Computed values

We ran r2SCAN on the 121Sb Mössbauer spectrum of Ni8Al2Sb [C2/m] and found that its Sb IS vs. InSb is 3.24 mm/s, its electric quadrupole interaction parameter eQV_zz for antimony is 2.77 mm/s, its zz component of the Sb electric-field-gradient tensor in its principal axis system is -6.33 ×10²¹ V/m² and its EFG asymmetry parameter η at the Sb site is 0.29.
We ran r2SCAN on the 121Sb Mössbauer spectrum of ZrNb2Sb [Cmcm, No. 63] and found that its Sb IS vs. InSb is 2.28 mm/s, its electric quadrupole interaction parameter eQV_zz for antimony is -0.73 mm/s, its zz component of the Sb electric-field-gradient tensor in its principal axis system is 1.67 ×10²¹ V/m² and its EFG asymmetry parameter η at the Sb site is 0.40.
When the 121Sb Mössbauer spectrum of Ba3GaSb2O9 [P-3m1] is calculated with r2SCAN, the Sb IS vs. InSb is 2.52 mm/s, the electric quadrupole interaction parameter eQV_zz for antimony is 0.11 mm/s, the zz component of the Sb electric-field-gradient tensor in its principal axis system is -0.25 ×10²¹ V/m² and the EFG asymmetry parameter η at the Sb site is 0.00.
When the 121Sb Mössbauer spectrum of Ca2Ir4Ge3Sb [P-4m2, No. 115] is calculated with r2SCAN, the Sb IS vs. InSb is 2.31 mm/s, the electric quadrupole interaction parameter eQV_zz for antimony is 5.64 mm/s, the zz component of the Sb electric-field-gradient tensor in its principal axis system is -12.9 ×10²¹ V/m² and the EFG asymmetry parameter η at the Sb site is 0.00.
We ran r2SCAN on the 121Sb Mössbauer spectrum of Na2LaSbS4 [Imma, No. 74] and found that its Sb IS vs. InSb is -8.98 mm/s, its electric quadrupole interaction parameter eQV_zz for antimony is 0.59 mm/s, its zz component of the Sb electric-field-gradient tensor in its principal axis system is -1.34 ×10²¹ V/m² and its EFG asymmetry parameter η at the Sb site is 0.00.
We ran r2SCAN on the 121Sb Mössbauer spectrum of Y6SbP2Se3 [C2/m, No. 12] and found that its Sb IS vs. InSb is 1.65 mm/s, its electric quadrupole interaction parameter eQV_zz for antimony is -0.62 mm/s, its zz component of the Sb electric-field-gradient tensor in its principal axis system is 1.42 ×10²¹ V/m² and its EFG asymmetry parameter η at the Sb site is 0.72.
When the 121Sb Mössbauer spectrum of SbH2Cl6 [C2/c, No. 15] is calculated with r2SCAN+rVV10, the Sb IS vs. InSb is -3.35 mm/s, the electric quadrupole interaction parameter eQV_zz for antimony is -3.15 mm/s, the zz component of the Sb electric-field-gradient tensor in its principal axis system is 7.18 ×10²¹ V/m² and the EFG asymmetry parameter η at the Sb site is 0.44.
We ran r2SCAN+rVV10 on the 121Sb Mössbauer spectrum of Sr6PdSb2 [P-62m, No. 189] and found that its Sb IS vs. InSb is 1.30 mm/s, its electric quadrupole interaction parameter eQV_zz for antimony is -0.03 mm/s, its zz component of the Sb electric-field-gradient tensor in its principal axis system is 0.067 ×10²¹ V/m² and its EFG asymmetry parameter η at the Sb site is 0.00.